{"compound": "In3Ga2AlP6", "space_group": "C2", "method": "DFT-r2SCAN", "cell volume per atom [A^3/atom]": 23}
{"compound": "Y2InGa3N6", "space_group": "P31m", "method": "DFT-PBEsol", "cell volume per atom [A^3/atom]": 14}